Computed values

In experiments on unstrained Cu2ZnSiS4 (wurtz-stannite, Pmn21), the band gap is 2.97 eV (300 K, indirect). copper zinc silicon sulfide (Pc, monoclinic) (+0.75% isotropic strain within the (001) plane) was studied in HSE06, where its computed VBM–CBM gap equals 3.04 eV.
CaHgTe4Zn2 (I-4, tetragonal) was studied in DD-r2SCANH, where its computed VBM–CBM gap equals 1.71 eV.
Within HSE06, CdPd2V (P4/mmm, tetragonal) (using the MgVPd2 cell parameters) is found to have a computed VBM–CBM gap of 0.00 eV.
Within HSE06, Hf2O (P42/mnm, tetragonal) is found to have a computed VBM–CBM gap of 0.00 eV.
Within ωB97X, ordered AlP0.8As0.2 (I-4m2, tetragonal) (-3.6% strain applied along the [100] axis) (remark: doubtful: the k-mesh, or the interpolation on it, may be too coarse) is found to have a computed VBM–CBM gap of 7.40 eV.
Within HSE06, Cu2O5Sr3 (Immm, orthorhombic) is found to have a computed VBM–CBM gap of 0.00 eV.
ordered MgSe0.5Te0.5 (I-42d, tetragonal) (-1.2% isotropic strain within the (001) plane) was studied in HSE06, where its computed VBM–CBM gap equals 3.28 eV.
Within HSE06, GeHfO8Sn2 (Cmm2, orthorhombic) is found to have a computed VBM–CBM gap of 3.67 eV.